BiMgK (space group P4/nmm, no. 129), neutral Mg vacancy
functional: r2SCAN
net moment change per monovacancy (ΔM_vac): 0.00 Bohr magnetons

MnAm2N3 (space group Immm), (110) surface
functional: r2SCAN
surface energy γ: 1.38 J m⁻²

TiSr₂₄Ge₇O₄₀ (space group Imm2, no. 44)
functional: r2SCANh
magnetization M: 0.00 Bohr magnetons per atom

Co₇Ge₈NbTe₈ (space group P1, no. 1)
functional: r2SCAN
mean atomic volume: 18.5 Å^3/atom

In₄As₃P (space group Pmm2, no. 25), interstitial Cl atom
functional: the study of a defect (r2SCAN+rVV10, against HSE06's band edges)
ΔEf of the defect at midgap under optimal growth conditions for its formation: 2.25 eV
interstitial formation energy at mid-gap (elemental reference): 0.54 eV

Al₇InLa₇AsO₂₄ (space group P1, no. 1)
functional: r2SCANh
magnetization M: 0.00 Bohr magnetons per atom

(114)-oriented Ag₃SeF₂ surface (space group Immm, no. 71)
functional: r2SCAN+rVV10
surface energy γ: 0.60 J m⁻²

Bi₃Sr₆O (space group Cmc2₁, no. 36)
functional: r2SCAN+rVV10
particle elongation (Gibbs–Wulff construction): 1.03
flatness of the equilibrium crystal shape: 1.007
area fraction of the dominant facet family in the Wulff shape: 49 %
mean specific surface energy of the Wulff polyhedron: 0.50 J m⁻²
nanoparticle formation energy (size 5 nm): -1.204 eV per atom
sphericity (Wulff construction): 0.93

Sb₃Se₄ (space group C2/m, no. 12)
functional: r2SCAN+D4
exfoliation energy per unit area: 15.4 meV/Å^2
E_exf (no vdW term): 4.3 meV/Å^2

(0001)-oriented Zn₁₇Lu₂ surface (space group R3̄m, no. 166)
functional: PET-MAD, on structures that it relaxed and DFT didn't
remark: on the LuZn3 side of (0001), next to Lu and Zn
N₂ dissociation barrier starting from the gas-phase molecule, with energies and relaxed structures from a machine-learned interatomic potential: 0.51 eV
energy barrier for N₂(ads) dissociation from a machine learning force field (MLFF), with structures optimised by the same model: 1.06 eV
N₂ dissociation TS energy from a machine-learning potential on structures it optimized: 0.515 eV
MLIP energy of adjacent coadsorbed N₂ fragments (MLIP-relaxed structures): -1.42 eV

(001)-oriented Nb₅Te₂ surface (space group I4/mmm, no. 139)
functional: r2SCAN+rVV10
workfunction: 4.00 eV

In₄Pd₂LaCa (space group Amm2, no. 38)
functional: r2SCAN
mean atomic volume: 23.3 Å^3/atom

Ti₂AsTe₂ (space group R3̄m, no. 166), compare: mixture
functional: RPBE against the same mixture relaxed again
RPBE reaction energy for formation from the competing phases: -6 meV per atom

lithium beryllium silicate (space group Pc, no. 7)
functional: a calculation of effective masses (r2SCAN on HSE06's structure, without spin-orbit coupling)
electron density-of-states effective mass: 0.57 m_0
DOS effective mass md* for holes: 4.02 m_0
mean hole effective mass mh*: 3.56 m_0
minimum energy separation to the next conduction band for states near the CBM: 2.51 eV
electron effective mass in the lightest direction: 0.57 m_0
m*e along the heaviest axis: 0.59 m_0

K₂GeSe₃ (space group P1̄, no. 2)
functional: HSE06+D3
formation energy: -1.00 eV per atom

(110)-oriented AlTaNi₂ surface (space group Fm3̄m, no. 225)
functional: RPBE
remark: on (110), O next to Ta, H to Ni and Ta
RPBE energy barrier for H₂O dissociation from the molecularly adsorbed state: 0.38 eV
DFT-RPBE transition state energy for dissociative chemisorption of H₂O: -0.36 eV
RPBE dissociative adsorption energy of H₂O (adjacent fragments): -2.14 eV